monoclinic Ti2TaNb2O19P3 in P2/c was studied in DFT-HSE06, where its computed band gap E_g equals 3.85 eV.
Within r2SCAN+U+rVV10, liebenbergite (Ni2SiO4) is found to have a computed band gap E_g of 3.89 eV.